Simulation summary

- Rh3U2Si5 in Ibam: DFT (r2SCAN) shortest Rh–Si distance 2.36 Å, shortest U–Si distance 2.97 Å